Simulation summary

With r2SCAN+rVV10, we obtain for a Co atom (bonded to 6 C, and to 3 Ir of the surface) of intact adsorbed CoCp2 on bare (111)-oriented iridium surface (coverage 0.98 per nm²) (remark: partly dissociated, with a bond stretched by over 18%; may be in another magnetic state) a shortest Co-C bond distance of 2.02 angstrom, a longest Co–C bond length of 2.22 angstrom, a shortest adsorbate–surface Co–Ir distance of 2.39 angstrom, a longest Co–Ir bond length to the surface of 2.89 angstrom and a height relative to the topmost heavy atom of the surface before adsorption of 2.1 angstrom.
With hybrid DFT (HSE06), we obtain for Co on Ge's site in Ge4Se3S in P-1 (an ordered alloy, on the 2i site with 1 S + 2 Se neighbours at a mean 2.53 Å) (remark: less sure for a partly filled d or f shell; this method missed its lab check) a (0/-) defect level above the top of the valence band of 0.97 eV and a (0/-) defect level below the bottom of the conduction band of 0.50 eV.
With HSE06 ΔSCF on r2SCAN+rVV10 geometries, we obtain for a Cl atom (in Cl4Ta; bonded to Ta, and to Zn of the surface; one of 2 alike) of reacted TaCl5 (split into Cl4Ta (on F, O and Zn) and Cl (on Zn)) on fluorinated wurtzite ZnO(101̄0) with 11.9 F per nm² (coverage 0.75 per nm²) (remark: its lab check passed, but had no case like this; the surface is metastable, as it has a lower form; other products may be lower) a binding energy Eb of the chlorine 2p3/2 level with respect to the vacuum level of the surface without adsorbates (calibrated to one measured line) of 206.24 eV.
With rev-vdW-DF2 on r2SCAN+rVV10 geometries, we obtain for the reaction Si-O + HBr → Si-Br + H-O of one molecule with one Si-O bond in SiO₂ (amorphous, ordinary density, from bond switching) (at one 1.62 Å bond picked for a low transition state, with the attacked Si bonded to 4 O, and the leaving O to 2 Si at an angle of 122° to the bond) (remark: barely checked against measurements; the glass is a bond-switching model; probably about 0.2 eV too low, to judge by coupled cluster on molecules; the attacked bond doesn't fully break) an energy of the transition state with respect to the separated reactants (free molecule and glass) of 0.68 eV and an ETS − E(lowest state of the molecule beside the bond) of 0.39 eV.
Calculations on the Hf-H pair (Hf_Zr–Hᵢ) in m-ZrO₂ (charge -1, atom: O with 1 Hf at 2.09 Å and 3 Zr at 2.14 to 2.32 Å, 2.1 Å from the defect) with PBEsol ΔSCF on r2SCAN geometries (remark: such values missed their lab check) yield a ΔEB(O 1s) relative to the same site in the perfect lattice of -0.45 eV and an O 1s BE shift referenced to the mean over O sites in the pristine host of -0.23 eV.
Calculations on the gas-phase proton-transfer reaction Ga(OH)₂F + H₂O → Ga(OH)₃ + HF with collision-limit rate theory on ωB97M-V//ωB97X-D3(BJ) (remark: this method missed its lab check on rates; no saddle was found, and the real rate may be far lower) yield a decadic logarithm of an upper limit on the reaction rate constant in cm³ per molecule per second at 100 °C in the high-pressure limit of -13.6, a decadic logarithm of an upper limit on the reaction rate constant in cm³ per molecule per second at 200 °C in the high-pressure limit of -12.7, a decadic logarithm of an upper limit on the reaction rate constant in cm³ per molecule per second at 300 °C in the high-pressure limit of -12.2 and a decadic logarithm of an upper limit on the reaction rate constant in cm³ per molecule per second at 400 °C in the high-pressure limit of -11.7.
With ωB97M-V/SMD//B3LYP-D4 with no outer waters, we obtain for [Bi(C₂O₄)₂(H₂O)₃]⁻ dissolved in water (distorted pentagonal bipyramidal, singlet, ligand bound by 4 carboxyl O; ligand, in any protonation state: oxalate) an IAO charge on Bi of 1.79 e, a mean intrinsic atomic orbital charge per oxalate ligand of -1.53 e, a ⟨q_IAO⟩ of the H₂O ligands of 0.09 e and a highest IAO charge on any H atom of 0.424 e.
Calculations on CH₃CH(CH₃)OH on CO/Ru(0001) at a precoverage of 9.8 CO/nm² (1.02 nm² cell) with optB88-vdW//rev-vdW-DF2 (remark: the same calculation in rev-vdW-DF2 missed its lab check on clean surfaces) yield an E_ads (negative if bound) of -1.17 eV and a ΔE_ads relative to the clean surface (positive = weaker adsorption) of -0.21 eV.
With LAK on r2SCAN geometries, we obtain for an O atom (bonded to 1 In, 1 Ga and 1 Zn; 3.07 Å from the defect) at an O vacancy holding one H (charge +1; as H on metal; the missing O was bonded to 1 In, 1 Ga and 1 Zn; nearest metals Ga at 1.9 Å, In at 2.1 Å, Zn at 2.2 Å, Ga at 3.5 Å and Zn at 3.6 Å) in amorphous In-Ga-Zn-O (In:Ga:Zn = 1:4:1) (remark: such values missed their lab check; a learned potential made the glass) a NQCC C_Q for ¹⁷O of 5.48 MHz.
With r2SCAN+rVV10, we obtain for a gain peak (mostly the antisymmetric C-H stretch of CH3 bonded to C; the higher in wavenumber of 2 such) in the infrared difference spectrum (after less before, reacting groups only, field normal to the surface, 20 cm-1 line width) of the step ZnEt2 → ZnEt* + Et* on Rh(111) with no preadsorbed species (1.0 nm² cell) (remark: not checked against measurements; the product may have lower forms) an IR intensity gain per cell, expressed as a single line of equal peak height of 20 km/mol.
With r2SCAN+rVV10, we obtain for the band of the rock of CH3 bonded to N (the highest in wavenumber of 4 such; one mode per cell) at the reacting site after the step SiMe3(NMe2) → SiMe3* + NMe2* on bare buckled-dimer Ge(100)-p(2×2) surface (1.3 nm² cell) (remark: the product may have lower forms) a ν̃_harm of 1251 cm-1.
Calculations on a zero-bias MIM junction of FE Hf₀.₅Zr₀.₅O₂(001) (Pca2_1) with W(110) on both sides (8 cation planes thick, ordered alloy, bcc W strained to fit the film, abrupt single-domain model, polarization counted from cubic fluorite, with Mo in place of all the outermost cations and 1 O added for each outermost cation at its top interface, polarized away from the top interface) with spin-polarized r2SCAN+rVV10 on geometries relaxed without spin (remark: the same calculation in HSE06 missed its lab check; sensitive to spin) yield an EC − EF at the interface that the polarisation points away from of 2.51 eV, an electron Schottky barrier height with polarization pointing toward the interface of 2.03 eV, a hole barrier height for polarization directed away from the interface of 2.13 eV and a p-type Schottky barrier with polarisation pointing towards the interface of 2.60 eV.